amorphous phase of In-Ga-Zn-O with 1:2:1 cation stoichiometry, Zn atom (bonded to 4 O at 1.84 to 2.14 Å), no defects, quench #6 / LAK on r2SCAN geometries (remark: such values missed their lab check; a learned potential made the glass) / quadrupole coupling C_Q of ⁶⁷Zn: -33.0 MHz
amorphous In-Ga-Zn oxide (In:Ga:Zn = 2:1:1), nearest metal to an H on metal at interstitial H (charge -1) / r2SCAN ΔSCF (remark: not checked against measurements; a learned potential made the glass; some sites aren't minima in HSE06; some sites include a lasting rearrangement of the glass; most sites probably have a lower form) / scatter (1σ) of the core-level In 3d binding-energy shift (over 14 sites where that is In): 0.23 eV
Si0.5Ge0.5(100)-(2×1), with one H on each dimer atom, then modified (H replaced by Cl: 1.6 per nm²), recoil ejection of SiCl from the surface, kick along the outward normal to the group SiCl as a whole, which has 3 Si-Ge bonds to the surface and whose Si lies 1.94 Å below the highest atom, 1.22 nm² cell at 0 K, one trajectory after a recoil of 8.05 eV / r2SCAN molecular dynamics / rise of the SiCl (at 128.97 fs): 3.52 Å / rise of the SiCl (at 166.37 fs): 4.03 Å
SiH3OC(CH3)(CHC(CH3)(O))* → SiH2OC(CH3)(CHC(CH3)(O))* + H* on Ir(100) / harmonic transition-state theory on r2SCAN+rVV10//rev-vdW-DF2 (remark: the same calculation in rev-vdW-DF2 missed its lab check on barriers; a lower, chelated state may have been missed; it probably has a faster way to split; the saddle is mainly another motion than the bond's breaking) / log10 of the forward rate constant in s⁻¹ (200 °C): 11.7 / log10 of the forward rate constant in s⁻¹ (300 °C): 11.8 / log10 of the forward rate constant in s⁻¹ (400 °C): 11.9
Al3O3N (amorphous), reaction Al-O + NH3 → Al-NH2 + H-O of one molecule with one Al-O bond, single bond of length 1.98 Å chosen for a low saddle-point energy, nearest neighbours 4 O and 1 N for the attacked Al and 3 Al for the leaving O, angles to the bond at the latter 89° and 138° / r2SCAN on r2SCAN+rVV10 geometries (remark: barely checked against measurements; a learned potential made the glass; other bonds change too; probably about 0.2 eV too low, to judge by coupled cluster on molecules; the search is unsure in glasses with a metal; includes the molecule's move from another atom, where it may react more easily; the attacked bond doesn't fully break; a higher saddle may lie on the way) / activation barrier (from the molecule's lowest state beside the bond): 0.58 eV
low quartz (SiO2), sodium–germanium defect pair (Na_{i}–Ge_{Si}), M_tot = 0 μ_B at q = +1, M_tot = 1 μ_B at q = 0, metastable state at q = +1 / HSE06 (remark: one charge is never the lowest (negative U); such energies were too low in their lab check) / vertical photoionization energy (electron release from charge 0): 4.97 eV / vertical emission energy if radiative (hole capture at charge 0): 2.85 eV
Al8SbAs7 (F-43m), C on Al's site, an ordered alloy, on the 16e site with 3 As + 1 Sb neighbours at a mean 2.49 Å / r2SCAN / unpaired electrons (charge +1): 0.0 / unpaired electrons (charge 0): 1 / unpaired electrons (charge -1): 0.0 / local moment on the C atom (charge 0, in its PAW sphere): 0.13 μB
MgAl2O4 spinel (Fd-3m, no. 227), phosphorus-for-magnesium substitution (PMg) / HSE06 (remark: a charge may not be stable) / zero phonon line (hole capture at charge 0): 5.28 eV / relaxation energy (hole capture at charge 0): 2.58 eV / mean phonon energy (hole capture at charge 0): 49 meV / lower bound on the Huang Rhys factor (hole capture at charge 0): 52.7 / classical barrier to nonradiative capture (hole capture at charge 0): 0.71 eV / emission peak if radiative (hole capture at charge 0): 2.70 eV